Simulation summary

molecular N2 at an interstitial site in a-In2O3, Fermi level at the CBM, referenced to gas-phase N2 by HSE06 (remark: a learned potential made the glass; not checked against measurements; without dispersion) → std. dev. of E_form over sites bordering voids at charge 0 0.26 eV
an antiparallel bilayer of PtS2 in AbC CbA stacking, sites lettered from the bottom, anions in capitals by optB86b-vdW (remark: not checked against measurements; sensitive to the choice of valence shells) → E − E(AbC AcB) 107.31 meV per unit cell, vertical distance between the nearest atomic planes of adjacent layers 3.656 Å